Simulation summary

formula, symmetry, system, functional, remark, result
Zn2NiSeO6, R3, "temperature: 300, grain: 20", Boltzmann equation in the hybrid HSE06, without scattering by spins, mean lattice thermal conductivity at 300 K by the Boltzmann equation in HSE06 4.92 W/(m K); lattice thermal conductivity in its worst direction at 300 K by the Boltzmann equation in HSE06 3.54 W/(m K); ratio of the best direction's lattice thermal conductivity to the worst's at 300 K by the Boltzmann equation in HSE06 1.58; mean lattice thermal conductivity in HSE06 at 300 K in grains of 20 nm 2.3 W/(m K)
Sc₃Ir₂, "P3̄m1, trigonal", -, r²SCAN+rVV10, -, "spin polarisation of the current, negative for the minority spin 0.00 %; root-mean-square Fermi velocity 3.98 10⁵ m/s; lowest plasma frequency of any direction 3.30 eV; resistivity times mean free path 14.8 10⁻¹⁶ Ω m²; resistivity times mean free path, along the best axis 9.8 10⁻¹⁶ Ω m²; resistivity times mean free path, along the worst axis 19.8 10⁻¹⁶ Ω m²"